Formula; Case; Functional; Remark; Activation energy of the defect's diffusivity (charge +2, 100 to 400 °C) [eV]; Log10 of the diffusivity's Arrhenius prefactor in cm²/s (charge +2, 100 to 400 °C)
an O vacancy in amorphous In-Zn oxide (In:Zn = 1:3); 153-atom sample no. 7; HISS + transition-state theory with r²SCAN prefactors; "a learned potential made the glass; not checked against measurements; corrected for the glass's own relaxation"; 1.46; -1.1
vacant O site in amorphous InGaZnO4 (3 K/ps quench); realization no. 5 of the 168-atom cell; HISS + transition-state theory with r²SCAN prefactors; "a learned potential made the glass; not checked against measurements"; 1.54; -2.3